First-principles data

r2SCAN run on Fe₅CoB₂ in Pmn2₁, (001) surface plane finished: γ_surf = 2.52 J m⁻²
r2SCAN run on RhGa₅ in I4/mcm, (001) surface plane finished: γ_surf = 0.93 J m⁻²
r2SCAN run on B1 lanthanum mononitride, (210) surface plane finished: γ_surf = 0.87 J m⁻²
r2SCAN run on AgPdAl₂O₄ in R3̄m, (101̄7) surface plane finished: γ_surf = 1.34 J m⁻²
r2SCAN+rVV10 run on Sc₁₀O₆Se₉ in P1̄, (032̄) surface plane finished: γ_surf = 0.69 J m⁻²
r2SCAN run on MgZr₇O₁₅ in P1̄, (13̄1) surface plane finished: γ_surf = 0.91 J m⁻²
r2SCAN+U run on spinel MnRh₂O₄, (311) surface plane (remark: may be polar) finished: γ_surf = 1.75 J m⁻²
r2SCAN+rVV10 run on Sr₃Ag₈TiNb₃O₁₃ in P1̄, (001) surface plane finished: γ_surf = 1.20 J m⁻²
r2SCAN+rVV10 run on CdIn₂SnAs₄ in I4̄, (110) surface plane finished: γ_surf = 0.72 J m⁻²
r2SCAN run on Al₂TeO₆ in Pbcn, (110) surface plane finished: γ_surf = 1.74 J m⁻²
r2SCAN run on La₂BiO₂ in Ibam, (203) surface plane finished: γ_surf = 0.83 J m⁻²
r2SCAN run on MgBe₂Ti₄N₆ in R3m, (0001) surface plane finished: γ_surf = 1.51 J m⁻²
r2SCAN+U run on Bi₂FeGaO₆ in P1, (111) surface plane (remark: may be polar) finished: γ_surf = 0.92 J m⁻²
r2SCAN+rVV10 run on Te₄I in R3̄m, (112̄0) surface plane finished: γ_surf = 0.18 J m⁻²
r2SCAN run on YbCo₂Al₉ in P6/mmm, (101̄0) surface plane, spin polarisation off finished: γ_surf = 1.35 J m⁻²
PBEsol run on TaReNiB₂ in Imm2, (112) surface plane, spin polarisation off finished: γ_surf = 3.19 J m⁻²